Computed values

| Formula | Space group | System | Theory | Remark | Result |
|---|---|---|---|---|---|
| intermetallic CoNi₃Cu₁₀ | No. 5 | - | HSE06 | - | near-Fermi-level density of states (DOS, window half-width ≈ 0.4 eV) 0.303 states/eV per atom; spin polarization P close to the Fermi level -5.46 %; largest single-site spin moment (m_max) 1.980 μB |
| Y3IrPdAgIn3 | P3 | Sn substituting for In, 1 in 9 | PBEsol | - | near-Fermi-level density of states (DOS, window half-width ≈ 0.4 eV) 0.529 states/eV per atom |
| strontium platinum palladium arsenide (SrPtPd₂As) | No. 12 | - | OFR2 | - | near-Fermi-level density of states (DOS, window half-width ≈ 0.4 eV) 0.465 states/eV per atom |
| L12 ScIr₃ | No. 221 | Hf_Sc defect, 1 in every 8 substituted | SOGGA11 | - | near-Fermi-level density of states (DOS, window half-width ≈ 0.4 eV) 0.897 states/eV per atom |
| bismuth phosphide | No. 10 | neutral Vac_Bi defect, supercell of 32 atoms | PBEsol | - | near-Fermi-level density of states (DOS, window half-width ≈ 0.4 eV) 0.360 states/eV per atom |
| Ta₂WSe₄Te₂ | No. 156 | I_Se defect (site 2 of 4), 1 in every 16 substituted | HSE06 | doubtful: the cells may differ in a second way, such as a distortion that only some of them made, so their differences needn't come from the stated change | near-Fermi-level density of states (DOS, window half-width ≈ 0.4 eV) 0.308 states/eV per atom |
| CsMnVCl6 | P312 | - | optPBE-vdW | - | near-Fermi-level density of states (DOS, window half-width ≈ 0.4 eV) 0.473 states/eV per atom; spin polarization P close to the Fermi level 100 %; largest single-site spin moment (m_max) 4.380 μB |
| platinum nickel palladium sulfide (Pt₂NiPdS₈) | No. 2 | - | r²SCAN+rVV10 | - | near-Fermi-level density of states (DOS, window half-width ≈ 0.4 eV) 0.243 states/eV per atom; mixing enthalpy with respect to C2/m PtNiS₄ and C2/m PtPdS₄ 2.097 meV per atom |
| Si₆C₅Ge | No. 6 | N_C defect (site 3 of 5), 1 in every 10 substituted | PBEsol | - | near-Fermi-level density of states (DOS, window half-width ≈ 0.4 eV) 0.126 states/eV per atom |
| zirconium platinum nickel germanide (Zr₂PtNiGe₄) | No. 6 | neutral Vac_Pt defect, supercell of 32 atoms | r2SCAN | doubtful: the cell, or its vacuum, may be too small for this result | near-Fermi-level density of states (DOS, window half-width ≈ 0.4 eV) 0.525 states/eV per atom |
| ScHfP2 | I41/amd | Zr substituting for Hf, 1 in 8 | r²SCAN+SOC | - | near-Fermi-level density of states (DOS, window half-width ≈ 0.4 eV) 0.311 states/eV per atom |
| intermetallic Mg₂Au | No. 62 | neutral Vac_Mg defect (site 2 of 2), supercell of 24 atoms | HSE06 | - | near-Fermi-level density of states (DOS, window half-width ≈ 0.4 eV) 0.294 states/eV per atom |
| FeCoNiB3 | Pm | neutral Co-on-Fe antisite (site 1 of 2), 48-atom cell | r2SCAN | doubtful | near-Fermi-level density of states (DOS, window half-width ≈ 0.4 eV) 0.414 states/eV per atom; largest single-site spin moment (m_max) 1.885 μB |
| rutile VO2 | P42/mnm | - | PBEsol | - | near-Fermi-level density of states (DOS, window half-width ≈ 0.4 eV) 0.541 states/eV per atom; spin polarization P close to the Fermi level 69.60 %; largest single-site spin moment (m_max) 0.861 μB |
| intermetallic AuCu₅AgIn₂ | No. 8 | - | r2SCAN | - | near-Fermi-level density of states (DOS, window half-width ≈ 0.4 eV) 0.280 states/eV per atom; Hill shear modulus 30.61 GPa; Hill-averaged Young's modulus 84.88 GPa; mixing enthalpy with respect to C2/m AuAg₆In₂ and C2/m AuCu₆In₂ 29.37 meV per atom; Poisson's ratio (Voigt–Reuss–Hill average) 0.386; longitudinal wave speed c_L in a polycrystal 3.961 km s⁻¹ |
| Nb2W2S7Te | P1 | - | rVV10 | - | near-Fermi-level density of states (DOS, window half-width ≈ 0.4 eV) 0.513 states/eV per atom |
| BaLaCuO4 | I4mm | Zn substituting for Cu, 1 in 5 | r²SCAN+SOC | doubtful: the average over energy may be far from the value at the Fermi level itself, and can even change the other way | near-Fermi-level density of states (DOS, window half-width ≈ 0.4 eV) 0.259 states/eV per atom |
| intermetallic VMo₇ | No. 123 | W_Mo defect (site 2 of 4), 1 in every 28 substituted | HISS | - | near-Fermi-level density of states (DOS, window half-width ≈ 0.4 eV) 0.371 states/eV per atom |
| β-MoGe2 | I4/mmm | Pt substituting for Ge, 1 in 18 | HSE12s | - | near-Fermi-level density of states (DOS, window half-width ≈ 0.4 eV) 0.293 states/eV per atom |
| Ti4GeSi | P4/mcc | neutral Ge vacancy, 24-atom cell | MS2 | - | near-Fermi-level density of states (DOS, window half-width ≈ 0.4 eV) 0.744 states/eV per atom |
| Zr3Ir | Pm-3n | - | r2SCAN | - | near-Fermi-level density of states (DOS, window half-width ≈ 0.4 eV) 1.145 states/eV per atom |
| Ta8Rh2GaSn | P422 | - | r²SCAN+rVV10 | - | near-Fermi-level density of states (DOS, window half-width ≈ 0.4 eV) 0.811 states/eV per atom |
| intermetallic Au₁₂CuIn₃ | No. 123 | neutral Cu_In defect (site 1 of 2), supercell of 32 atoms | r2SCAN | - | near-Fermi-level density of states (DOS, window half-width ≈ 0.4 eV) 0.309 states/eV per atom |
| intermetallic Y₅PdCu₄ | No. 123 | - | r2SCAN | - | near-Fermi-level density of states (DOS, window half-width ≈ 0.4 eV) 0.641 states/eV per atom |